{"compound": "LiNbO3-type lithium tantalate", "system": "-1.5% biaxial strain parallel to (0001)", "method": "DFT (PBEsol)", "calculated bandgap [eV]": 3.75, "measured": "unstrained LiTaO3 (R3c): band gap = 4.7 eV"}
{"compound": "PdSb₄", "space_group": "Ccce", "method": "PET-OMat-S (machine-learned potential)", "ΔHf [eV per atom]": -0.07}
{"compound": "wurtzite zinc oxide", "space_group": "P6₃mc", "method": "DFT (PBE)", "remark": "doubtful", "ε(0)": 10.9, "measured": "static permittivity = 8.84 (300 K, for longitudinal acoustic mode)"}
{"compound": "GaIn₂Sb₃", "space_group": "Imm2", "method": "DFT (PBEsol)", "average volume per atom [Å³/atom]": 32.4}
{"compound": "CeNiSn", "space_group": "P6₃/mmc", "method": "MACE-MPA-0 (machine-learned potential)", "ΔHf [eV per atom]": -0.53}
{"compound": "ZnAl2O4 spinel", "space_group": "Fd-3m", "system": "-2.4% biaxial strain in the (001) plane", "method": "HSE06@PBE", "calculated minimum direct band gap [eV]": 5.876}
{"compound": "BaTiSe3", "space_group": "Amm2", "method": "SevenNet-l3i5 (machine-learned potential)", "G_Hill [GPa]": 14.71, "VRH Young's modulus [GPa]": 40.25}
{"compound": "Al₅AuS₈", "space_group": "F-43m", "method": "PBE+D4", "electron effective mass [mₑ]": 0.23}
{"compound": "Ti", "space_group": "Im-3m", "system": "at 5 GPa", "method": "DFT (PBEsol)", "density of states within about 0.2 eV of the Fermi energy [states/eV per atom]": 2.018, "Fermi-surface average of vF [10⁵ m/s]": 3.274}
{"compound": "HfPSbTi", "space_group": "P3m1", "system": "ordering with P3m1 symmetry, 25% of pairs unlike", "method": "DFT (r2SCAN)", "ΔHf [eV per atom]": -1.06}
{"compound": "ReS₂Se₂Sn", "space_group": "P3m1", "method": "rev-vdW-DF2", "density of states within about 0.4 eV of the Fermi energy [states/eV per atom]": 0.442}
{"compound": "GeSb₂SeTe₃", "system": "2D sheet, +1% uniaxial strain along the shortest lattice vector, other dimensions fixed", "method": "DFT (PBEsol)", "remark": "doubtful", "ionization potential [eV]": 5.00}
{"compound": "GePt₃Si₃Zr", "space_group": "Pm", "system": "P = 8 GPa", "method": "DFT (PBEsol)", "longest Ge bond length in the first coordination shell [Å]": 2.764, "volume strain εV [%]": -4.702}
{"compound": "NiAs-type aluminum phosphide", "system": "+1% biaxial strain parallel to (0001)", "method": "GFN1-xTB (tight binding)", "average volume per atom [Å³/atom]": 17.8}
{"compound": "As₆GaIn₅", "space_group": "P3m1", "method": "DFT (LDA)", "average volume per atom [Å³/atom]": 26.8}
{"compound": "BrNi₂Sb", "space_group": "P-6m2", "method": "DFT (r2SCAN)", "remark": "doubtful: it relaxed to a cell whose proportions differ from the given one's by over 8%", "average volume per atom [Å³/atom]": 18.3}
{"compound": "As₂BGa₅N₄", "space_group": "P3m1", "method": "PET-MAD-S 1.6 (machine-learned potential)", "bulk modulus [GPa]": 140}
{"compound": "CdS₃SeZn₃", "space_group": "P3m1", "method": "DFT (PBEsol)", "remark": "doubtful", "ε(0)": 9.6}
{"compound": "GaInO₃", "space_group": "R-3", "system": "+2.4% biaxial strain parallel to (0001)", "method": "WC", "hole eff. mass (directional harmonic avg.) [mₑ]": 2.283}
{"compound": "hexagonal barium titanium sulfide", "space_group": "P6₃/mmc", "system": "[1-100] axis strained uniaxially by +0.5%", "method": "SevenNet-0+D3(BJ) (machine-learned potential)", "strain energy [meV/atom]": 0.107, "uniaxial stress σ (positive in tension) [GPa]": 0.305}
{"compound": "rutile titanium dioxide", "system": "[001] axis strained uniaxially by +2%", "method": "DFT (PBE)", "strain energy [meV/atom]": 4.557, "uniaxial stress σ (positive in tension) [GPa]": 6.893}
{"compound": "gallium antimonide (GaSb)", "space_group": "Immm", "method": "DFT (LDA)", "density of states within about 0.2 eV of the Fermi energy [states/eV per atom]": 0.384, "Fermi-surface average of vF [10⁵ m/s]": 12.32, "relative energy vs. the wurtzite polymorph [meV/atom]": 137.2}
{"compound": "GeSi", "space_group": "Cm", "method": "HSE06@PBE", "calculated minimum direct band gap [eV]": 1.058}
{"compound": "S₆TiZr₂", "system": "2D sheet", "method": "DFT (r2SCAN)", "conduction band minimum below the vacuum level [eV]": 5.59}
{"compound": "As₃In₄P", "space_group": "P-43m", "system": "[111] axis strained uniaxially by +0.8%", "method": "DFT (r2SCAN)", "calculated bandgap [eV]": 0.26}
{"compound": "CGeSi₂", "space_group": "R3m", "system": "+4.5% biaxial strain in (0001), no Poisson relaxation", "method": "PET-OMat-S (machine-learned potential)", "strain energy [meV/atom]": 43.04, "average in-plane stress (σxx + σyy)/2 (tensile > 0) [GPa]": 8.708}
{"compound": "GaSbSe3", "system": "sheet", "method": "DFT (LDA)", "remark": "doubtful", "ionization potential [eV]": 5.49}
{"compound": "N₂TiZr", "space_group": "C2/m", "system": "R-3m configuration", "method": "PET-OMat-S (machine-learned potential)", "average volume per atom [Å³/atom]": 10.9}
{"compound": "Cu₃KO₂", "space_group": "R-3m", "system": "P = 2.5 GPa", "method": "r2SCAN+D3(BJ)", "electron effective mass [mₑ]": 1.20}
{"compound": "CaMnSO2", "space_group": "P4/mmm", "method": "revTPSS", "density of states within about 0.4 eV of the Fermi energy [states/eV per atom]": 0.251, "largest atomic spin magnetic moment [μB]": 2.403}
{"compound": "C₄Fe₃Ru", "space_group": "R3", "method": "GW (G0W0@PBE)", "calculated minimum direct band gap [eV]": 0.590}
{"compound": "cubic barium titanate", "method": "WC", "remark": "doubtful", "hole eff. mass (directional harmonic avg.) [mₑ]": 1.182}